Calculated properties

formula; symmetry; functional; modulus of rigidity (G) [GPa]; E [GPa]
hexagonal Sc₃NbP₄; P6₃/mmc, hexagonal; DFT (PBEsol); 76; 189
tetragonal barium molybdate; -; r2SCAN meta-GGA; 26; 68
CaCu5-type YCu₅; P6/mmm, hexagonal; r2SCAN meta-GGA; 49; 130
orthorhombic Ga₆GeAs₄Te₅; Imm2, orthorhombic; r2SCAN meta-GGA; 29; 72
rhombohedral SrPb₄Te₅; R-3m, rhombohedral; r2SCAN+rVV10; 26; 65
YCuSn; P63mc; r2SCAN meta-GGA; 58; 141
cubic Ti₁₆Co₁₃; I-43m, cubic; r2SCAN meta-GGA; 50; 136
tetragonal NH₄ZnF₃; P-4m2, tetragonal; r2SCAN+rVV10; 40; 103
SrAl2O(BO3)2; P6322; r2SCAN meta-GGA; 23.1; 64.4
orthorhombic Ta₂Nb₄InSn; Pmmm, orthorhombic; DFT (PBEsol); 39; 109
orthorhombic NaAg₃Si₂O₆; Pca2₁, orthorhombic; r2SCAN+rVV10; 22; 62
tetragonal CaPb₄Te₅; I4/m, tetragonal; r2SCAN+rVV10; 26; 65
rhombohedral TlMg₂SbO₆; R-3, rhombohedral; r2SCAN+rVV10; 72; 185
orthorhombic distrontium germanide; -; r2SCAN meta-GGA; 18; 45
CdSnI6; R3; r2SCAN+rVV10; 8; 20
monoclinic Zn₄Be₁₃S₁₆; C2, monoclinic; r2SCAN meta-GGA; 50; 125